First-principles data

Within HSE06, the neutral Al vacancy (site 1 of 6) in Ta2NbNi3Al6 intermetallic (Cm) (36-atom supercell, elemental reference states) (remark: doubtful: it includes the strain energy of another functional's geometry) is found to have a formation energy of 2.2 eV.